Computed values

According to r²SCAN, Pt migration by the vacancy mechanism in ZrSi2 (space group Cmcm) (on Zr's site, paired with a vacancy of Zr, axes c < a < b) has a Q_Bader(Pt), lowest-energy state of -2.64 e, a magnetic moment of Pt in the lowest-energy state of 0 μ_B, a relaxation volume in the lowest-energy state of 3.1 Å³, a closest Pt-Si contact in the lowest-energy structure of 2.31 Å and a closest Pt-Zr contact in the lowest-energy structure of 2.91 Å.
At the r²SCAN level, Pt on Ti's site in amorphous Ti47N33O20 (mean over sites) (remark: a learned potential made the glass) shows a Bader charge on the Pt atom of -0.49 e, a Bader atomic volume of Pt of 19.2 Å³, a magnetic moment per Pt atom of 0 μ_B and a distance between Pt and the closest atom of 2.05 Å.